| Crystal | Case | Method | Remark | ¹⁷O quadrupole coupling constant (C_Q) [MHz] |
|---|---|---|---|---|
| amorphous InGaZnO4 of low density (5.53 g/cm³) | O atom (bonded to 2 In and 1 Zn; to 3 In and 1 Zn without the defect; 2.68 Å from the defect) at an O vacancy (charge 0; the missing O was bonded to 4 In; nearest metals In at 2.0 Å, In at 2.1 Å, In at 2.5 Å, In at 2.5 Å and Ga at 3.5 Å) | LAK on r2SCAN geometries | such values missed their lab check; a learned potential made the glass | 4.35 |